DFT results

[rev-vdW-DF2] MoTaSe2Te2 (P3m1, no. 156), +1.6% equibiaxial strain in (0001): mean atomic volume = 24.3 Å³/atom
[r2SCAN+rVV10] antiperovskite SnCa3O (remark: doubtful: the gap is so narrow that the bands may be crossed or inverted): calculated minimum direct energy gap = 0.101 eV